First-principles data

r²SCAN on HSE06 geometries gives the La_Zr–Ta_Zr pair in monoclinic zirconia (P2₁/c, #14) (charge -1, spin 1/2, about C1 symmetry, nucleus: Zr with 7 O at 2.05 to 2.27 Å, 3.41 Å from the atom with the most spin) (remark: hardly checked against measurements for such a metal; the isotropic part is numerically unsure by about 3 MHz; the isotropic part lacks core polarization; in a test radical the isotropic part was over 25% off the all-electron value) an a_iso(⁹¹Zr) of -10.7 MHz. PBEsol on HSE06 geometries predicts that the N_O–N_O pair in HZO (Pc, #7) (polar orthorhombic phase, Hf and Zr in alternate (001) planes, charge -1, spin 1/2, on the O site with 2 Hf and 1 Zr at a mean 2.11 Å and the O site with 2 Hf and 2 Zr at a mean 2.19 Å, about C1 symmetry, nucleus: Zr with 5 O at 2.06 to 2.29 Å and 2 N at 2.09 to 2.21 Å, 2.21 Å from the atom with the most spin) (remark: this charge is never the stable one; the isotropic part is numerically unsure by about 3 MHz; the isotropic part lacks core polarization) has an a_iso(⁹¹Zr) of 12.3 MHz.